{"formula": "amorphous InGaZnO4 with 6.9 OH per nm²", "case": "N atom (in C8H23N2Si; bonded to H, 2 C and Si; donating an H bond to O) of reacted SiH2(NEt2)2 (turned into C8H23N2Si (with H from the slab, on Ga and O)), coverage 0.43 per nm²", "xc": "r2SCAN on r2SCAN+rVV10 geometries", "remark": "one small patch, and a learned potential made the glass; the surface is metastable, as it has a lower form; other products may be lower", "initial-state Bader charge of N (no core hole) [e]": -1.31, "Bader atomic charge q(N) in the core-hole final state, hole charge counted [e]": -1.28, "increase in the adsorbate's Bader electron population with the core hole (an overestimate of the charge transfer)": 0.15}
{"formula": "α-Al₂O₃ (0001) (hydroxylated, bridging OH: 15.3 nm⁻²)", "case": "N atom (in a molecule with no bond to the surface; bonded to H, C and N; donating an H bond to O) of intact adsorbed 1,2,4-triazole, coverage 0.73 × 10¹⁴ cm⁻²", "xc": "r2SCAN on r2SCAN+rVV10 geometries", "initial-state Bader charge of N (no core hole) [e]": -0.93, "Bader atomic charge q(N) in the core-hole final state, hole charge counted [e]": -0.96, "increase in the adsorbate's Bader electron population with the core hole (an overestimate of the charge transfer)": 0.10}
{"formula": "alpha-gallium nitride", "case": "pair made of Zn replacing Ga and Ge replacing Ga, charge state 0", "xc": "r2SCAN", "Bader charge of one N atom 3.4 Å from the defect center [e]": -1.60, "Bader charge of one Ga atom 3.5 Å from the defect center [e]": 1.62, "mean Bader charge per atom for 2 Ga atoms lying 4.2 Å from the defect center [e]": 1.62, "Bader charge of one Ga atom 4.8 Å from the defect center [e]": 1.62}
{"formula": "beta-silicon nitride", "case": "pair made of Mg replacing Si and Hf replacing Si, charge state 0", "xc": "r2SCAN", "Bader charge of one N atom 4.5 Å from the defect center [e]": -2.30}
{"formula": "clean (10-10) surface of AlN", "case": "surface N atom (bonded to 3 Al, and to Si of the adsorbate; 0.1 Å above the adsorbate-free surface's top heavy atom) beside reacted SiH3(NMe2) (split into C2H8NSi (on Al and N) and H (on Al)), coverage 1.08 × 10¹⁴ cm⁻²", "xc": "r2SCAN on r2SCAN+rVV10 geometries", "remark": "other products may be lower", "initial-state Bader charge of N (no core hole) [e]": -2.39, "Bader atomic charge q(N) in the core-hole final state, hole charge counted [e]": -1.78}
{"formula": "distorted, bare (100) slab of cubic TaN", "case": "N atom (bonded to 2 C and Zr, and to Ta of the surface; N-C 1.47 to 1.48 Å, N-Zr 2.33 Å, N-surface Ta 2.33 Å; one of 2 alike) of intact adsorbed Zr(NEtMe)4, coverage 0.65 × 10¹⁴ cm⁻²", "xc": "r2SCAN on r2SCAN+rVV10 geometries", "remark": "the thin slab distorts; the surface is metastable, as it has a lower form", "initial-state Bader charge of N (no core hole) [e]": -1.27}
{"formula": "clean (100) surface of TiN", "case": "N atom (in C10H24N3W; bonded to C and W) of the adsorbed product of the step W(NtBu)2(NMe2)2 → W(NtBu)2(NMe2)* + NMe2*, coverage 0.86 × 10¹⁴ cm⁻²", "xc": "r2SCAN on r2SCAN+rVV10 geometries", "remark": "the product may have lower forms", "initial-state Bader charge of N (no core hole) [e]": -1.25, "Bader atomic charge q(N) in the core-hole final state, hole charge counted [e]": -1.18, "increase in the adsorbate's Bader electron population with the core hole (an overestimate of the charge transfer)": 0.85}
{"formula": "amorphous HfO₂ with 6.7 F atoms/nm²", "case": "N atom (bonded to N) of intact adsorbed N2O, coverage 0.84 × 10¹⁴ cm⁻²", "xc": "r2SCAN on r2SCAN+rVV10 geometries", "remark": "one small patch, and a learned potential made the glass; the surface is metastable, as it has a lower form; less sure, as electrons probably drifted into a level that the hole pulls down", "Bader atomic charge q(N) in the core-hole final state, hole charge counted [e]": -0.21, "increase in the adsorbate's Bader electron population with the core hole (an overestimate of the charge transfer)": 0.34}
{"formula": "h-boron nitride", "case": "pair made of Mg replacing B and Mg replacing B, defect charge 0, lattice constants taken from experiment", "xc": "r2SCAN", "Bader charge of one N atom 2.7 Å from the defect center [e]": -1.51, "Bader charge of one B atom 3.2 Å from the defect center [e]": 2.21, "Bader charge of one B atom 3.4 Å from the defect center [e]": 2.22, "mean Bader charge per atom for 2 N atoms lying 3.5 Å from the defect center [e]": -2.26, "Bader charge of one B atom 3.5 Å from the defect center [e]": 2.21, "Bader charge of one B atom 3.6 Å from the defect center [e]": 2.19}